First-principles data

Calculations on BH2N(CH3)2 adsorbed on Mo(321) with optB88-vdW//rev-vdW-DF2 (remark: the same calculation in rev-vdW-DF2 missed its lab check on binding energies) yield a harmonic Gibbs free energy of adsorption at 10 Pa and 200 °C of -0.92 eV, a harmonic Gibbs free energy of adsorption at 10 Pa and 300 °C of -0.65 eV and a harmonic Gibbs free energy of adsorption at 10 Pa and 400 °C of -0.37 eV.